First-principles data

HfZrTi2O8 (P-42m)
functional: GGA-PBEsol
formation energy: -3.27 eV atom⁻¹

Sr2NiPd (P63/mmc)
functional: GGA-PBEsol
second-order elastic constant C13: 8.19 GPa
second-order elastic constant C33: 33.67 GPa
second-order elastic constant C44: 4.64 GPa
largest atomic spin magnetic moment: 0.163 μB
isotropic Poisson ratio (VRH): 0.314

Pt5Al6 (Immm)
functional: MACE-MPA-0 (machine-learned potential)
lowest optical phonon frequency at Γ (imaginary shown as negative): 25.77 cm⁻¹

Sn2HfGe3Se12 (P1)
functional: r2SCAN meta-GGA
remark: doubtful
directionally averaged hole effective mass (harmonic mean): 2.565 m_e